First-principles data

MnO2 (I4/m), (110) surface, 13.7 Å film by PET-OMat-S (machine-learned potential) (remark: not the ground state) → E_surf 0.72 J m⁻²
Ni2Cu4Al9 (P-3m1, no. 164), Co_Ni, 1 of 6 replaced by HSE06 → ΔE_sub 0.52 eV
CdBeHg2Te4 (I-42m, no. 121) by r²SCAN → Debye temperature from elastic constants 173.0 K
CaInVF6 (P312, no. 149), O_i[0], periodic cell with 27 atoms by HSE06 → total spin magnetic moment of the cell 4 μB
Ta2RuCo2Ni3 (Amm2, no. 38) by HSE06 → average DOS within approximately ±0.4 eV of the Fermi level 0.336 states/eV per atom, spin polarization near EF 10.07 %, largest local magnetic moment (spin contribution) 1.766 μB, ΔE_mix vs. Cmmm Ta2RuCo5 and Cmmm Ta2RuNi5 -148.2 meV/atom
(101) Rb2TcCl2Br4 surface (I4/mmm, no. 139), 17.5 Å thick film by r²SCAN → E_surf 0.10 J m⁻²
HfPdGe (P31m, no. 157), Bi_Ge (next to 6 Hf and 3 Pd), 1 of 9 replaced by HSE06 → ΔE_sub 1.94 eV
(100) ZrPd2Au surface (I4/mmm, no. 139), 4.0 Å thick film by PET-MAD-S 1.6 (machine-learned potential) → E_surf 1.79 J m⁻²
MgCd6HgTe8 (Pm, no. 6), P_Te (site 7 of 8), 1 of 16 replaced by PBEsol → calculated widest DOS gap near the Fermi level EF 0.547 eV, calculated ε(lowest unoccupied) − ε(highest occupied) 0.000 eV
(001) Sr8MgIn2 surface (Immm, no. 71), 16.1 Å thick film by r2SCAN+D3(BJ) → electron work function 2.88 eV
(100) U2Fe2Sn surface (P4/mbm, no. 127), 7.2 Å thick film by PBEsol → electron work function 3.32 eV
In4AlPAs4 (I-4m2), Sn substituting for In (next to 2 As and 2 P), 1 in 12 by r²SCAN → ΔE_sub 1.42 eV